{"formula": "amorphous InGaZnO4 (cooled at 3 K/ps)", "case": "Ga atom (bonded to 4 O at 1.82 to 1.94 Å), defect-free, quenched sample 1", "xc": "DFT-r2SCAN", "remark": "such values missed their lab check; a learned potential made the glass", "C_Q(⁷¹Ga) [MHz]": 19.0, "asymmetry parameter of the nuclear quadrupole interaction": 0.53}